We ran HSE06 on Ba2YNbO6 (Fm-3m) and found that its magnetic moment is 0.00 μB per atom.